First-principles data

Within r2SCAN+rVV10, (ethylcyclopentadienyl)(pyrrolyl)ruthenium adsorbed on a full inhibitor layer of (dimethylamino)trimethylsilane (bound by SiMe3(NMe2) + H* → SiC3H9* + C2H7N; 0.7 per nm²) on methylated amorphous SiO2 with 2.8 Si-CH3/nm² and 1.4 OH/nm² (model of SiOCH) (slab cell with a surface area of 1.45 nm²) (remark: one patch of a glass that a learned potential made; the slab may have a lower form) is found to have a minimum N(molecule)–Si(surface) distance of 3.08 Å, a height of the precursor's Ru relative to the undisturbed layer's topmost non-H atom of 0.1 Å and a total Bader charge of the adsorbed molecule of 0.01 e.

Within r2SCAN+rVV10, pyridine adsorbed on amorphous Si3N4 with 4.3 NH2 and 4.3 NH per nm² (1.16 nm² cell) (remark: one patch of a glass that a learned potential made; the slab has a lower form) is found to have a minimum N(molecule)–Si(surface) distance of 2.22 Å and a total Bader charge of the adsorbed molecule of 0.00 e.

Within r2SCAN+rVV10, (dimethylamino)trimethylsilane adsorbed on clean CoSi2(111) terminated by a Si-Co-Si trilayer (slab cell with a surface area of 1.10 nm²) is found to have a minimum N(molecule)–Si(surface) distance of 2.08 Å, a maximum Si-N bond strain in the molecule on adsorption of 7 % and a total Bader charge of the adsorbed molecule of -0.04 e.